Ga4SbAs3 (No. 215)
functional: DFT-PBE
density: 5.141 g/cm³
mean distance to the nearest neighbour: 2.528 Å
lattice constant a: 5.868 Å
mean distance from As to its 4 nearest neighbours: 2.514 Å
mean distance from Sb to its 4 nearest neighbours: 2.624 Å

In2TeSe (No. 160), two-dimensional (2D) nanosheet, thickness of 2 layers
functional: revPBE+D3
remark: doubtful
electron affinity: 4.82 eV

K5AuSb2 (R-3m)
functional: DFT-PBE
lowest optical phonon at the zone centre (negative if imaginary): 34.98 cm⁻¹

Ga3AlO6 (R3), Sn substituting for Ga (site 1 of 3), 1 in 12
functional: AM05
remark: doubtful: it includes the strain energy of another functional's geometry
substitution energy: 2.84 eV

monoclinic NaOH (P21/m), neutral F interstitial, 24-atom cell
functional: DFT-PBEsol
net spin moment of the cell: 1 μB
largest spin moment on one atom: 0.067 μB

CdIn2 (C2/m), (001) surface, 22.8 Å film
functional: PBE+D3
density of states within about 0.2 eV of the Fermi level: 0.438 states/eV per atom

ScGe2SbTe5 (P3m1)
functional: DFT-r2SCAN
computed widest gap near the Fermi level: 0.421 eV
computed gap between filled and empty levels: 0.421 eV

CaKCO3F (No. 187), (11-20)-oriented surface, thickness t = 7.7 Å
functional: DFT-PBE
ionization potential: 5.68 eV

Mo2S3Se (No. 164), P_S (site 1 of 3), 1/18 substitution
functional: PBE+D3(BJ)
remark: doubtful
net spin moment of the cell: 0.196 μB
largest spin moment on one atom: 0.033 μB

Ta2VC3 (Immm), (001) surface, 9.2 Å film
functional: DFT-PBE
remark: doubtful: it includes the strain energy of another functional's geometry
surface energy: 3.53 J/m²

K (Im-3m), Sr substituting for K, 1 in 32
functional: DFT-PBE
lattice constant a: 5.224 Å
mean distance from the doped site to its 8 nearest neighbours: 4.504 Å
change in volume per atom: -0.890 %

SnSi5C6 (No. 156), Si_Sn (q = 0), 48-atom supercell, elemental reference states
functional: DFT-PBEsol
formation energy: -3.30 eV